Calculated properties

When rock-salt MgO with 2 Be for Mg in 16 formula units (one quasi-random cell, (111) film at -1% biaxial strain, space group P1, pseudocubic axes a ≤ b ≤ c) is calculated with r2SCAN+rVV10 (remark: not checked against measurements; includes local shifts around the defects), the average Mg polar off-centering along a is 0.025 Å, the avg. Mg polar shift ∥ b is 0.025 Å, the mean polar off-centring of magnesium along the c axis is 0.010 Å and the formal-charge ionic polarization is 18.9 μC/cm².
When a rocksalt MgO/BeO (111) superlattice (2 and 1 cation planes in turn, stress-free, space group Pc, pseudocubic axes a ≤ b ≤ c) is calculated with r2SCAN+rVV10 (remark: not checked against measurements; the rock-salt cell is probably only metastable; the rock-salt cell is far from its ideal form; functionals give different space groups), the average Mg polar off-centering along a is 0.117 Å, the avg. Mg polar shift ∥ b is 0.117 Å, the mean polar off-centring of magnesium along the c axis is 0.093 Å and the formal-charge ionic polarization is 45.9 μC/cm².
We ran r2SCAN+rVV10 on rock-salt MgO with 4 Be for Mg in 16 formula units (one quasi-random cell, (111) film at 0% biaxial strain, space group P1, pseudocubic axes a ≤ b ≤ c) (remark: not checked against measurements; for one orientation of the dopants; includes local shifts around the defects) and found that its average Mg polar off-centering along a is 0.045 Å, its avg. Mg polar shift ∥ b is 0.050 Å, its mean polar off-centring of magnesium along the c axis is 0.073 Å and its formal-charge ionic polarization is 51.8 μC/cm².
We ran PBEsol on MgO:Be (rock salt, 1 Be_Mg in 16 f.u.) ((111) film clamped to the lattice of NbN, space group Cm, pseudocubic axes a ≤ b ≤ c) (remark: not checked against measurements; includes local shifts around the defects) and found that its average Mg polar off-centering along a is 0.019 Å, its avg. Mg polar shift ∥ b is 0.024 Å, its mean polar off-centring of magnesium along the c axis is 0.024 Å and its formal-charge ionic polarization is 13.9 μC/cm².